bare Ru(0001) surface, reaction Hf(NMe2)4 → Hf(NMe2)3* + NMe2* (Hf(NMe2)4 = tetrakis(dimethylamido)hafnium) at a full inhibitor layer of ethanol (bound by EtOH → C2H5O* + ½ H2; 5.7 per nm²), supercell area 1.57 nm², p_gas = 10 Pa
functional: transition-state theory on optB88-vdW//r2SCAN+rVV10
remark: not checked against measurements; from a constrained structure, not a true saddle; the final products' energy is unknown; the inhibitors move aside, over an unknown barrier; with estimated vibrations
common logarithm of the net per-site reaction rate in s⁻¹ at 150 °C, competition from other reactions ignored: -30.7
common logarithm of the net per-site reaction rate in s⁻¹ at 250 °C, competition from other reactions ignored: -26.1
common logarithm of the net per-site reaction rate in s⁻¹ at 350 °C, competition from other reactions ignored: -22.9

nitrided SiO2/4H-SiC(11-20), C atom (bonded to 1 H at 1.08 Å and 3 Si at 1.85 to 1.89 Å; bonded to the added H; 2.2 Å into the 4H-SiC from the interface) at a Si vacancy with added 4 H (charge 0; 1.9 Å into the 4H-SiC from the interface) in a stack
functional: r2SCAN ΔSCF on HSE06 geometries
remark: atoms' shifts narrowly missed their lab check; one small model of the interface
C 1s chemical shift relative to the same atom in the absence of the defect: -0.02 eV

Pca2_1 Hf0.5Zr0.5O2:(La,Sc) with 3.12% La and 3.12% Sc on the cation sublattice and 1.56% charge-compensating V_O on the O sublattice, zero external stress, single Hf15Zr15LaScO63 SQS cell, lowest-lying free (unconstrained) switching path found, 32-f.u. cell
functional: LDA
remark: not checked against measurements
polarization reversal barrier: 32.7 meV per formula unit

amorphous InGaZnO4, O atom (bonded to 1 In, 1 Ga and 1 Zn; to 2 In, 1 Ga and 1 Zn without the defect; 2.54 Å from the defect) at an O vacancy holding two H (charge +2; as one H on metal and a hydroxyl; the missing O was bonded to 2 In and 1 Zn; nearest metals In at 2.0 Å, In at 2.3 Å, Zn at 2.7 Å, Ga at 3.4 Å and Ga at 3.6 Å)
functional: LAK on r2SCAN geometries
remark: such values missed their lab check; a learned potential made the glass; the structure isn't a minimum in HSE06
¹⁷O C_Q: 3.59 MHz